Compound	Case	Functional	Remark	Initial-state adsorption energy Ead (negative for binding) [eV]	ΔE (separated reactants → product) [eV]	E(product) − E(separated reactants) at the best site found [eV]
amorphous SiO2 with 4.1 F per nm²	etch step (*O)2SiF2 + NF3(g) → (*O)SiF3 + *ONF2 (NF3 breaking the Si-O back bond), at the Si that starts bonded to F at 1.56, F at 1.58, O at 1.60 and O at 1.61 Å, whose 1.61 Å bond breaks, 1.45 nm² cell	r2SCAN+rVV10	not checked against measurements; one patch of a glass that a learned potential made; one site of one small amorphous model; the surface is metastable, as it has a lower form	-0.32	-0.29	-0.43